Simulation summary

compound & space group & theory & VRH shear modulus G [GPa] & isotropic Young's modulus in the Voigt–Reuss–Hill (VRH) scheme [GPa] & isotropic Poisson ratio (VRH) & longitudinal sound velocity vl (polycrystalline) [km/s] & S-wave velocity of the polycrystalline material [km/s] & Debye temperature from elastic constants [K] \\
\hline
CdHg3S2Te2 & Amm2 & DFT (PBEsol) & 13.21 & 36.41 & 0.378 & 3.049 & 1.352 & 146.7 \\